Calculated properties

PBEsol on r2SCAN+rVV10 geometries gives rock-salt SrO with 1 Be for Sr in 16 formula units (stress-free, space group R3m, pseudocubic axes a ≤ b ≤ c) (remark: not checked against measurements) a mean Born effective charge Z*aa of Sr of 2.43 e, a mean Sr BEC along b of 2.43 e, a mean cc component of the Born effective charge tensor of Sr of 2.43 e, a mean Born effective charge Z*aa of Be of 1.64 e, a mean Be BEC along b of 1.64 e and a mean cc component of the Born effective charge tensor of Be of 1.64 e.